First-principles data

Calculations on Be2HgZnTe4 in No. 156 with DFT-r2SCAN yield a mh* (harmonic average over directions) of 0.303 m₀. Calculations on FeAuF6 in No. 148 with DFT-PBEsol (remark: doubtful: the gap is so narrow that the bands may be inverted) yield a mh* (harmonic average over directions) of 0.818 m₀.